Computed values

Q: What does r2SCAN give for the La_Hf–Sc_Hf center in HZO (Pc, monoclinic) (long-range-ordered alloy) (remark: the host may rearrange around La_Hf–Sc_Hf(0))?
A: The metastable (0/-1) level relative to the valence band maximum is 0.56 eV.

Q: What does HSE06 give for S on O's site next to interstitial N in monoclinic HfO2 (P21/c) (remark: S_O–N_i(+5) can rearrange into a lower defect; S_O–N_i(+5) may not be converged; S_O–N_i can rearrange into a lower defect; a level of S_O–N_i may be missing)?
A: The metastable (+5/+4) level relative to the valence band maximum is 1.19 eV and the metastable (+5/+4) level's depth below the conduction band minimum is 4.49 eV.

Q: What does r2SCAN give for Sr on Zr's site next to interstitial H in monoclinic ZrO2 (P21/c)?
A: The metastable (0/-1) level relative to the valence band maximum is 0.29 eV and the metastable (-2/-3) level relative to the valence band maximum is 2.75 eV.